Pd2AsSe (space group P21/c) | MACE-MPA-0 (machine-learned potential) (remark: without LO-TO splitting) | highest optical phonon frequency at Γ: 189 cm⁻¹